Compound, Symmetry, measured, Functional, Formation energy per atom [eV per atom]
antiperovskite Sc3PbB, -, -, r2SCAN+rVV10, -0.64
La3Pd4Zn7, "Immm, #71", -, r2SCAN, -0.62
Cd3Ga2Te6, "C2, #5", -, HSE06, -0.51
MgGe2O5, "Pbam, #55", -, r2SCAN, -2.09
Si2(CN2)N2, "Pba2, #32", -, r2SCAN+rVV10, -0.81
AgZnGaTe3, "C2221, #20", -, r2SCAN+rVV10, -0.37
α-WB, -, "formation enthalpy -63 kJ/mol (α, tetragonal Bg α-MoB-type, 298 K)", r2SCAN, -0.38
BaTa7O9, P4/mmm, -, r2SCAN, -2.50
MnFeSi2, "Fm-3m, #225", -, r2SCAN, -0.20
RbAgZrS3, "P21/m, #11", -, r2SCAN+rVV10, -1.39
Ag2CdGeTe3Se, "Cm, #8", -, r2SCAN+rVV10, -0.20
Ca6OS5, C2/m, -, HSE06, -2.35
La2SiO2, "I4/mmm, #139", -, r2SCAN+rVV10, -2.52
ordered Mg0.5Cd0.5O, "R-3m, #166", -, HSE06, -1.86
BiRhSe, "P213, #198", -, r2SCAN+rVV10, -0.50
NdAg2Si2, I4/mmm, -, r2SCAN, -0.47
BiO(PO4), "P212121, #19", -, r2SCAN, -1.54
TaAl5, "P4/nmm, #129", -, vdW-DF-cx, -0.17
La2Zn2O5, "Pnma, #62", -, HSE06, -2.57
RuAl2, I4/mmm, -, r2SCAN, -0.75
KNbWO6, Ima2, -, r2SCAN, -2.61
In4Sb2S9, "P-3c1, #165", -, r2SCAN, -0.54
Cs2VAs2, Ibam, -, r2SCAN+rVV10, -0.67
Ag2Ta4O11, "R-3c, #167", -, r2SCANh, -2.62